Crystal	System	Theory	Remark	Result
first transition state in the aqueous cleavage of the Si-Si bond of Si(OH)-Si under the dimer of a nine-atom cage cut from Si(100) and capped with H (a cluster model of silicon) by OH⁻	3 further explicit waters, etchant at 1 mol/L, associative path; at this point: Si-O forms and H transfer	ωB97M-V/SMD//B3LYP-D4	-	Si–Si(leaving group) Wiberg bond index 0.94; IAO charge on the central Si atom 0.62 e; leaving Si atom charge (IAO) 0.20 e; Wiberg bond index (WBI) for the incipient Si–O bond 0.13
second transition state in the aqueous cleavage of the Si-Si bond of SiH2(OH)-Si(OH)3 (a cluster model of silicon) by HF	3 further explicit waters, etchant at 1 mol/L, associative path; at this point: Si-Si breaks	ωB97M-V/SMD//B3LYP-D4	-	Si–Si(leaving group) Wiberg bond index 0.14; IAO charge on the central Si atom 1.41 e; leaving Si atom charge (IAO) 0.92 e
intermediate in the aqueous cleavage of the Si-Si bond of SiH2(OH)-SiH2CH3 (a cluster model of carbon-doped silicon) by HF	3 further explicit waters, etchant at 1 mol/L, associative path; at this point: adduct	ωB97M-V/SMD//B3LYP-D4	-	Si–Si(leaving group) Wiberg bond index 0.94; IAO charge on the central Si atom 0.88 e; leaving Si atom charge (IAO) 0.54 e; Wiberg bond order of the new Si–F bond 0.33
second transition state in the aqueous cleavage of the Si-Si bond of Si(OSiH3)(SiH3)(OH)-SiH3 (a cluster model of silicon with oxygen) by OH⁻	3 further explicit waters, etchant at 1 mol/L, associative path; at this point: Si-Si breaks	ωB97M-V/SMD//B3LYP-D4	-	Si–Si(leaving group) Wiberg bond index 0.32; IAO charge on the central Si atom 1.40 e; leaving Si atom charge (IAO) -0.18 e
the second transition state in the aqueous oxidation of the Si-Si bond of Si(SiH3)F2-SiH3 (a cluster model of silicon) by H2O2 with H3O⁺	3 further explicit waters, etchant at 1 mol/L, its parts already together, multistep oxidation; at this point: Si-O forms, Si-Si breaks, O-O breaks and H transfer	ωB97M-V/SMD//B3LYP-D4	-	Si–Si(leaving group) Wiberg bond index 0.73; IAO charge on the central Si atom 1.28 e; leaving Si atom charge (IAO) 0.27 e
second transition state in the aqueous cleavage of the Si-Si bond of Si(GeH3)2(OH)-SiH3 (a cluster model of SiGe) by HF2⁻	3 further explicit waters, etchant at 1 mol/L, associative path; at this point: Si-Si breaks	ωB97M-V/SMD//B3LYP-D4	-	Si–Si(leaving group) Wiberg bond index 0.18; IAO charge on the central Si atom 1.12 e; leaving Si atom charge (IAO) -0.25 e
first transition state in the aqueous cleavage of the Si-Si bond of Si(OSiH3)(SiH3)(OH)-SiH3 (a cluster model of silicon with oxygen) by OH⁻	3 further explicit waters, etchant at 1 mol/L, associative path; at this point: Si-O forms and H transfer	ωB97M-V/SMD//B3LYP-D4	-	Si–Si(leaving group) Wiberg bond index 0.91; IAO charge on the central Si atom 1.09 e; leaving Si atom charge (IAO) 0.32 e; Wiberg bond index (WBI) for the incipient Si–O bond 0.08
first transition state in the aqueous cleavage of the Si-Si bond of Si(OH)2-Si on an edge of a ten-atom cage cut from silicon and capped with H, as on a (100) face (a cluster model of silicon) by OH⁻	3 further explicit waters, etchant at 1 mol/L, associative path; at this point: Si-O forms	ωB97M-V/SMD//B3LYP-D4	-	Si–Si(leaving group) Wiberg bond index 0.89; IAO charge on the central Si atom 1.15 e; leaving Si atom charge (IAO) -0.03 e; Wiberg bond index (WBI) for the incipient Si–O bond 0.20
aqueous SiH2(OH)-SiH2BH3⁻	prior to attack on the bond marked by the dash	ωB97M-V/SMD//B3LYP-D4	continuum solvation is poor at so high a charge	Si–Si(leaving group) Wiberg bond index 0.97; IAO charge on the central Si atom 0.82 e; leaving Si atom charge (IAO) 0.30 e; HOMO energy level (E_HOMO) -8.470 eV; ε_LUMO (orbital may be diffuse) 0.913 eV
second transition state in the aqueous oxidation of the Si-Si bond of Si(OSiH3)(SiH3)(OH)-SiH3 (a cluster model of silicon with oxygen) by HO2⁻	3 further explicit waters, etchant at 1 mol/L, multistep oxidation; at this point: Si-O forms, Si-Si breaks, O-O breaks and H transfer	ωB97M-V/SMD//B3LYP-D4	-	Si–Si(leaving group) Wiberg bond index 0.66; IAO charge on the central Si atom 1.24 e; leaving Si atom charge (IAO) 0.26 e
intermediate in the aqueous oxidation of the Si-Si bond of Si(OSiH3)3-SiH3 (a cluster model of silicon under its native oxide) by HO2⁻	3 further explicit waters, etchant at 1 mol/L, multistep oxidation; at this point: adduct	ωB97M-V/SMD//B3LYP-D4	-	Si–Si(leaving group) Wiberg bond index 0.83; IAO charge on the central Si atom 1.51 e; leaving Si atom charge (IAO) 0.28 e
first intermediate in the aqueous cleavage of the Si-Si bond of SiH(OH)-SiH2 in the ring SiH(OH)(SiH2)3 (a cluster model of amorphous silicon) by HF2⁻	3 further explicit waters, etchant at 1 mol/L, associative path; at this point: adduct	ωB97M-V/SMD//B3LYP-D4	-	Si–Si(leaving group) Wiberg bond index 0.92; IAO charge on the central Si atom 0.93 e; leaving Si atom charge (IAO) 0.13 e; Wiberg bond order of the new Si–F bond 0.37